First-principles data

Q: What does DFT-r2SCAN give for FeB-type hafnium monosilicide (at 300 kelvin)?
A: The frequency below which heat is carried (50%) is 87 cm-1 and the frequency below which heat is carried (90%) is 128 cm-1.